First-principles data

r2SCAN ΔSCF on HSE06 geometries run on SiO₂-on-Si(001) system compressed by 1.5% along both in-plane axes, Si atom (bonded to 1 O at 1.66 Å and 3 Si at 2.28 to 2.54 Å; 1.3 Å from the defect's centre; 0.9 Å into the Si from the interface) at an O vacancy (charge 0; 0.4 Å into the Si from the interface) in a stack (remark: atoms' shifts narrowly missed their lab check; one small model of the interface; the frozen core made Si's shifts 12% too large in test molecules) finished: ΔBE (Si 2p, same atom, with defect minus without) = -0.55 eV
ωB97M(2) with measured sublimation enthalpies and rev-vdW-DF2's formation energy of the solid run on reaction 3 MoH2Cp2(g) + SiCl4(g) + 8 H2(g) → Mo3Si(s) + 3 CpH(g) + 15/2 C2H4(g) + 4 HCl(g) (remark: the same calculation in ωB97M-V missed its lab check) finished: ΔH(298 K) of reaction = 2.43 eV
transition-state theory on HSE06-D3(BJ)//r2SCAN+rVV10 run on otherwise H-covered Si(001)-2×1, strained by −3.0% in its plane, reaction Cl* + H* → HCl(g) (recombinative desorption; both atoms leave one Si atom) with both atoms from the first of two neighbouring top atoms that aren't dimerised (SiH-Cl and SiH-H), 2.22 nm² cell (remark: r2SCAN+rVV10 missed its lab check on barriers) finished: log10 k (k in s⁻¹) at 400 °C = -5.1, log10 k (k in s⁻¹) at 600 °C = -0.7, log10 k (k in s⁻¹) at 800 °C = 2.0, log10 k (k in s⁻¹) at 1000 °C = 3.9
r2SCAN on r2SCAN+rVV10 geometries run on clean NiAl(110) surface, intact adsorbed WF6, adsorption density 1.08 nm⁻² (remark: partly dissociated, with a bond stretched by over 18%; may be in another magnetic state; at best metastable, as a reacted form is lower) finished: work function (WF) of the surface with the adsorbed species = 5.57 eV
r2SCAN+rVV10 run on substrate-free (010) film of beta-Ga₂O₃ (C2/m) made up of 10 cationic layers, Miller indices referred to a 12.2 × 3.0 × 5.8 Å cell, 2 NH₃ adsorbed per 69 Å² surface cell on each side (remark: not checked against measurements) finished: mean cation–NH₂ bond distance for 2-fold coordinated NH₂ at the surface = 1.98 Å, mean QTAIM charge of surface NH₂ with 2 nearest-neighbour cations = -0.46 e, mean surface M–(μ_2-O) bond distance = 1.84 Å, ⟨q_Bader⟩ of surface O_2c = -1.28 e, mean surface M–(μ_3-O) bond distance = 1.91 Å, ⟨q_Bader⟩ of surface O_3c = -1.28 e
r2SCAN+rVV10 run on wurtzite GaN with Sc on 33.3% of the cation sites, with the dopants confined to every second basal plane, stress-free, Ga32Sc16N48 cell, single domain (remark: this method missed its lab check) finished: 33 component of the piezoelectric strain tensor d = 8.1 pm/V, 31 component of the piezoelectric strain tensor d = -3.4 pm/V, 15 component of the piezoelectric strain tensor d = -4.5 pm/V, effective piezoelectric coefficient d33,f of a clamped film along c = 5.00 pm/V
optB88-vdW//rev-vdW-DF2 run on CH₃NCH₂* → CH₂NCH₂* + H* on Cu(111) (remark: not checked against measurements) finished: Δ_rE for separately adsorbed species = 0.68 eV
harmonic transition-state theory on r2SCAN+rVV10//rev-vdW-DF2 run on formation of Al(N(CH₃)₂)* and H* from AlH(N(CH₃)₂)* on the (110) face of molybdenum (remark: the same calculation in rev-vdW-DF2 missed its lab check on barriers; a bond is so stretched that an adsorbate may be little more than its pieces) finished: log₁₀ of the forward rate constant k_f (s⁻¹) at 200 °C = 12.8, log₁₀ of the forward rate constant k_f (s⁻¹) at 300 °C = 12.9, log₁₀ of the forward rate constant k_f (s⁻¹) at 400 °C = 12.9
ωB97X-D3(BJ) run on gaseous AlCl2(NH2), name: amidodichloroaluminium finished: ZPVE = 0.798 eV, smallest harmonic wavenumber = 150 cm^-1, highest harmonic frequency = 3710 cm^-1
HSE06 on r2SCAN geometries run on a-InGaZnO (In:Ga:Zn = 1:1:2), Ga atom (bonded to 4 O at 1.83 to 1.88 Å), defect-free quenched configuration #3 (remark: such values missed their lab check; a learned potential made the glass) finished: ⁷¹Ga QCC (C_Q) = 10.3 MHz
r²SCAN run on a-In-Zn-O (cation ratio In:Zn = 1:3), O atom (bonded to 1 In and 3 Zn; 3.96 Å from the defect) at an O vacancy (charge 0; the missing O was bonded to 1 In and 3 Zn; nearest metals In at 1.7 Å, Zn at 1.8 Å, Zn at 1.9 Å, Zn at 2.3 Å and Zn at 3.4 Å) (remark: such values missed their lab check; a learned potential made the glass) finished: ¹⁷O quadrupolar coupling constant C_Q = 1.52 MHz, EFG asymmetry parameter η = 0.41
transition-state theory on ωB97M-V//r2SCAN+rVV10 run on amorphous SiO₂ surface with an OH density of 4.1 nm⁻², reaction [CHO2]* + Ru(tmm)(CO)3 → [CHO2]Ru(tmm)(CO)2* + CO (Ru(tmm)(CO)3 = tricarbonyl(trimethylenemethane)ruthenium) at a full inhibitor layer of HCOOH (bound by HCOOH + OH* → CHO2* + H2O; 4.1 per nm²), less one molecule per cell,, supercell area 1.45 nm², p_gas = 10 Pa (remark: not checked against measurements; an unconfirmed saddle; one patch of a glass that a learned potential made; the slab has a lower form; with estimated vibrations) finished: Arrhenius activation energy of the surface reaction starting from the adsorbed state at 250 °C = 1.59 eV, log10 k_fwd (k_fwd in s⁻¹, adsorbed reactant) at 250 °C = -3.4, log10(k_rev/s⁻¹) at 250 °C = 6.8, log10 of the reaction probability per surface collision at 250 °C = -16.0
PBE0-D3(BJ)//ωB97X-D3(BJ) run on reaction OsO₂F₂(g) → OsOF₂(g) + O(g) (remark: not checked against measurements) finished: bond dissociation energy D_0 = 4.64 eV
rev-vdW-DF2//r2SCAN+rVV10 run on fluorinated (-111)-oriented slab of monoclinic ZrO₂ with 18.0 × 10¹⁴ fluorine atoms per cm², etch step *ZrF5 + *O + HF(g) + H2O(g) → *ZrF5-F + *O-H + H2O(g) (HF splitting its H-F bond over ZrF5 and O, with H2O as the proton's relay), surface unit cell of 1.33 nm² (remark: not checked against measurements; a barrierless path may exist; a higher saddle may lie on the way; other bonds change too; the product is barely a minimum; the product isn't quite the equation's; the saddle covers only a later part of the step; the saddle covers only part of the step; the saddle may be that of another motion; the surface is metastable, as it has a lower form) finished: reverse reaction barrier with the products still adsorbed = -0.03 eV
r2SCAN-D4//ωB97X-D3(BJ) run on the gas-phase dissociative electron attachment e⁻ + Si(NMe2)(OMe) → Si(NMe2)⁻ + OCH3 (remark: not checked against measurements; a ground state's spin is unsure) finished: minimum energy thermochemically required for the reaction at 0 K = 4.00 eV
B2GP-PLYP-D3(BJ)//ωB97X-D3(BJ) run on dissociative attachment reaction e⁻ + W(CO)(PH₃)(g) → W(PH₃)⁻(g, rearranged) + CO(g) (remark: not checked against measurements) finished: minimum energy thermochemically required for the reaction at 0 K = -0.07 eV